Simulation summary

2H-AlN, complex of a Ca-for-Al substitution and a Ti-for-Al substitution (Ca_Al–Ti_Al), lowest-energy structure taken separately for each charge by DD-r²SCAN (remark: not checked against measurements) -> lowest eigenvalue of the elastic dipole tensor in charge state +1, with the Fermi level at the VBM (positive for lattice expansion) 18.3 eV, middle principal elastic dipole moment at charge +1, Fermi level at VBM (sign convention: positive expands the crystal) 19.9 eV, maximum principal elastic dipole, charge +1, E_F − E_VBM = 0 (positive for expansion) 22.3 eV
wurtzite GaN [P63mc, no. 186], complex of a Li-for-Ga substitution and a S-for-N substitution (Li_Ga–S_N), lowest-energy structure taken separately for each charge by DFT (r2SCAN) (remark: not checked against measurements) -> lowest principal elastic dipole moment at charge 0 (positive sign: defect expands the lattice) 11.5 eV, median of the three elastic dipole tensor eigenvalues for the defect with charge 0 (positive when the crystal tends to expand) 13.1 eV, largest eigenvalue of the defect force-dipole tensor at charge 0 (positive when the defect expands the lattice) 16.1 eV
alpha-Al2O3 [R-3c], interstitial Ta, in its lowest form at each charge by hybrid DFT (HSE06) (remark: not checked against measurements) -> lowest eigenvalue of the elastic dipole tensor in charge state +3, with the Fermi level at the VBM (positive for lattice expansion) 30.2 eV, middle principal elastic dipole moment at charge +3, Fermi level at VBM (sign convention: positive expands the crystal) 30.2 eV, maximum principal elastic dipole, charge +3, E_F − E_VBM = 0 (positive for expansion) 62.7 eV
zincite (ZnO), Pb-for-Zn substitution (Pb_Zn), lowest-energy structure taken separately for each charge by DFT (r2SCAN) (remark: not checked against measurements) -> lowest eigenvalue of the elastic dipole tensor in charge state +1, with the Fermi level at the VBM (positive for lattice expansion) 12.9 eV, middle principal elastic dipole moment at charge +1, Fermi level at VBM (sign convention: positive expands the crystal) 13.9 eV, maximum principal elastic dipole, charge +1, E_F − E_VBM = 0 (positive for expansion) 13.9 eV
cubic Y2O3 [Ia-3, no. 206], Ag at an interstitial site (Ag_i), in the most stable geometry along its diffusion pathway by DFT (r2SCAN) (remark: a rival form or path lies close; not checked against measurements) -> lowest eigenvalue of the elastic dipole tensor in charge state +1, with the Fermi level at the VBM (positive for lattice expansion) 8.4 eV, middle principal elastic dipole moment at charge +1, Fermi level at VBM (sign convention: positive expands the crystal) 12.6 eV, maximum principal elastic dipole, charge +1, E_F − E_VBM = 0 (positive for expansion) 12.6 eV
sinoite (Si2N2O), Be at an interstitial site (Be_i), in the most stable geometry along its diffusion pathway by DFT (PBEsol) (remark: a rival form or path lies close; not checked against measurements) -> lowest eigenvalue of the elastic dipole tensor in charge state +2, with the Fermi level at the VBM (positive for lattice expansion) -10.8 eV, middle principal elastic dipole moment at charge +2, Fermi level at VBM (sign convention: positive expands the crystal) -2.7 eV, maximum principal elastic dipole, charge +2, E_F − E_VBM = 0 (positive for expansion) -0.8 eV
monoclinic ZrO2 [P21/c, no. 14], complex of a N-for-O substitution and an Y-for-Zr substitution (N_O–Y_Zr), lowest-energy structure taken separately for each charge by DD-r²SCAN (remark: not checked against measurements) -> lowest eigenvalue of the elastic dipole tensor in charge state +4, with the Fermi level at the VBM (positive for lattice expansion) 11.7 eV, middle principal elastic dipole moment at charge +4, Fermi level at VBM (sign convention: positive expands the crystal) 25.2 eV, maximum principal elastic dipole, charge +4, E_F − E_VBM = 0 (positive for expansion) 27.0 eV
4H-SiC [P63mc], Ti on Si's site next to interstitial C, in its lowest form at each charge by DFT (r2SCAN) (remark: not checked against measurements) -> lowest eigenvalue of the elastic dipole tensor in charge state +2, with the Fermi level at the VBM (positive for lattice expansion) 0.3 eV, middle principal elastic dipole moment at charge +2, Fermi level at VBM (sign convention: positive expands the crystal) 27.9 eV, maximum principal elastic dipole, charge +2, E_F − E_VBM = 0 (positive for expansion) 35.2 eV
monoclinic Ga2O3, complex of a Fe-for-Ga substitution and a Ge-for-Ga substitution (Fe_Ga–Ge_Ga), lowest-energy structure taken separately for each charge by DD-r²SCAN (remark: the pair may not be bound; the supercell may bias an open shell's anisotropy; not checked against measurements) -> lowest eigenvalue of the elastic dipole tensor in charge state +2, with the Fermi level at the VBM (positive for lattice expansion) -3.6 eV, middle principal elastic dipole moment at charge +2, Fermi level at VBM (sign convention: positive expands the crystal) -2.9 eV, maximum principal elastic dipole, charge +2, E_F − E_VBM = 0 (positive for expansion) 2.8 eV
HfO2 [Pca21, no. 29], complex of a N-for-O substitution and an Y-for-Hf substitution (N_O–Y_Hf), lowest-energy structure taken separately for each charge by DFT (r2SCAN) (remark: the supercell may bias an open shell's anisotropy; not checked against measurements) -> lowest eigenvalue of the elastic dipole tensor in charge state +1, with the Fermi level at the VBM (positive for lattice expansion) 8.6 eV, middle principal elastic dipole moment at charge +1, Fermi level at VBM (sign convention: positive expands the crystal) 16.5 eV, maximum principal elastic dipole, charge +1, E_F − E_VBM = 0 (positive for expansion) 24.9 eV
diamond cubic Si [Fd-3m, no. 227], complex of a substitutional Sb dopant and the vacancy (Sb_Si–Vac_Si), lowest-energy structure taken separately for each charge by DD-r²SCAN (remark: the spin is unsure) -> lowest eigenvalue of the elastic dipole tensor in charge state -1, with the Fermi level at the VBM (positive for lattice expansion) -22.3 eV, middle principal elastic dipole moment at charge -1, Fermi level at VBM (sign convention: positive expands the crystal) 0.8 eV, maximum principal elastic dipole, charge -1, E_F − E_VBM = 0 (positive for expansion) 0.8 eV